Calculated properties

formula  system  theory  remark  result
amorphous HfO2 with 6.7 OH per nm²  H2O adsorbed on a full inhibitor layer of butyltrihydroxysilane (bound by Si(nBu)(OH)3 + OH* → SiC4H11O3* + H2O; 4.2 per nm²), 1.19 nm² cell  transition-state theory on ωB97M-V//r2SCAN+rVV10  r2SCAN+rVV10 missed its lab check on layers' densities and losses; one patch of a glass that a learned potential made; the reference surface relaxed to a lower form  Arrhenius activation energy of molecular desorption at 250 °C 0.74 eV; lg(k_des/s⁻¹), molecular desorption, T = 150 °C 7.5; lg(k_des/s⁻¹), molecular desorption, T = 250 °C 9.2; lg(k_des/s⁻¹), molecular desorption, T = 350 °C 10.4; lg(k_des/s⁻¹), molecular desorption, T = 450 °C 11.2
amorphous SiO2 with 4.1 OH per nm²  bis(1-dimethylamino-2-propoxo)nickel adsorbed, 1.45 nm² cell  transition-state theory on rev-vdW-DF2//r2SCAN+rVV10  not checked against measurements; one patch of a glass that a learned potential made; the slab has a lower form  Arrhenius activation energy of molecular desorption at 250 °C 1.78 eV; lg(k_des/s⁻¹), molecular desorption, T = 150 °C -2.1; lg(k_des/s⁻¹), molecular desorption, T = 250 °C 1.9; lg(k_des/s⁻¹), molecular desorption, T = 350 °C 4.7; lg(k_des/s⁻¹), molecular desorption, T = 450 °C 6.6
TiN(111), with a full layer of F in the places of the next N  MoOCl4 adsorbed, 0.93 nm² cell  transition-state theory on r2SCAN+rVV10  not checked against measurements; includes a rearrangement of the surface  Arrhenius activation energy of molecular desorption at 250 °C 1.21 eV; log10 of the prefactor of molecular desorption in s⁻¹ at 250 °C 17.8; lg(k_des/s⁻¹), molecular desorption, T = 150 °C 3.3; lg(k_des/s⁻¹), molecular desorption, T = 250 °C 6.1; lg(k_des/s⁻¹), molecular desorption, T = 350 °C 8.0; lg(k_des/s⁻¹), molecular desorption, T = 450 °C 9.3
clean Ru(0001) surface  imidazole adsorbed, 1.01 nm² cell  transition-state theory on r2SCAN+rVV10  -  Arrhenius activation energy of molecular desorption at 250 °C 2.00 eV; log10 of the prefactor of molecular desorption in s⁻¹ at 250 °C 18.6; lg(k_des/s⁻¹), molecular desorption, T = 150 °C -5.2; lg(k_des/s⁻¹), molecular desorption, T = 250 °C -0.7; lg(k_des/s⁻¹), molecular desorption, T = 350 °C 2.4; lg(k_des/s⁻¹), molecular desorption, T = 450 °C 4.6
clean W(110) surface  TaCl5 adsorbed on a full inhibitor layer of butanethiol (bound by BuSH → C4H9S* + ½ H2; 6.1 per nm²), less one molecule per cell,, 1.48 nm² cell  transition-state theory on optB88-vdW//r2SCAN+rVV10  not checked against measurements; it binds more strongly between the inhibitors; rates may be too high at low temperature; the adsorbed precursor is ionized, so this holds only at about one per cell; the reference layer relaxed to a lower form; with estimated vibrations  Arrhenius activation energy of molecular desorption at 400 °C 0.98 eV; lg(k_des/s⁻¹), molecular desorption, T = 250 °C 7.2; lg(k_des/s⁻¹), molecular desorption, T = 400 °C 9.4; lg(k_des/s⁻¹), molecular desorption, T = 550 °C 10.7